First-principles data

- reaction cyclo[C(CCH)CCHCHCHCH]* → cyclo[C(C)CCHCHCHCH]* + CH* on Mo(110) precovered with 10.7 O per nm², slab cell with a surface area of 1.12 nm²: optB88-vdW//rev-vdW-DF2 (remark: the same calculation in rev-vdW-DF2 missed its lab check on clean surfaces' barriers; the layer has a lower arrangement that the search missed; the barrier may be too high, as the path starts above the reactants' lowest state; the layer rearranges into a higher form than its reference, and a lower one may exist) activation energy of the reverse reaction from the separately adsorbed products 1.48 eV, transition-state energy relative to that on the clean surface, both referenced to the gas phase 1.95 eV